Simulation summary

| Crystal | Symmetry | Functional | Degree of transport spin polarisation [%] |
|---|---|---|---|
| K5U2Cl12 | C2/m | r2SCAN+U | 100 |
| Cs3TlU2Te6 | C2/m | r2SCAN+rVV10 | 100 |
| GdPuMn2As2O2 | P4mm | r2SCAN | -100 |
| Sr6AlIr2O12 | C2/m | r2SCAN | -100 |
| MnTeF2 | R-3m | r2SCAN+U+rVV10 | 0.0 |
| Sr3Rh2O7 | I4/mmm | r2SCAN | -58 |
| K4AgU3S8 | R-3m | r2SCAN+rVV10 | 100 |
| Cr2MoF8 | C2/m | r2SCAN+U | 100 |